Calculated properties

* In₂O₃ (space group Ia-3) with 6.25% of the In atoms replaced by Nb (1.9×10²¹ cm⁻³), r2SCAN cell dimensions of the dopant-free crystal, periodic neutral dopants on 6-coordinate sites with O ligands, local point group 2, spin-orbit effects excluded: TASK on r2SCAN geometries (remark: not checked against measurements; another form is close in energy, and other methods may prefer it) mean energy of the minority-spin Nb d level in the conduction band (above the valence band edge) 5.83 eV, bottom of the minority-spin Nb d level in the conduction band (above the valence band edge) 5.07 eV, top of the minority-spin Nb d level in the conduction band (above the valence band edge) 6.65 eV, occupancy of the minority-spin Nb d resonance in the conduction band 0.0 %, share on Nb of the minority-spin Nb d level in the conduction band 56 %
* InGaZnO4 (R3m) with Nb on 6.25% of the Ga sites (7.7×10²⁰ cm⁻³), crystal with Ga and Zn in separate layers, periodic array of neutral dopants, at the undoped r2SCAN lattice, site symmetry m, no spin-orbit coupling: LAK on r2SCAN geometries (remark: not checked against measurements; another form is close in energy, and other methods may prefer it) mean energy of the minority-spin Nb d level in the conduction band (above the valence band edge) 4.63 eV, bottom of the minority-spin Nb d level in the conduction band (above the valence band edge) 4.22 eV, top of the minority-spin Nb d level in the conduction band (above the valence band edge) 5.09 eV, occupancy of the minority-spin Nb d resonance in the conduction band 0.0 %, share on Nb of the minority-spin Nb d level in the conduction band 56 %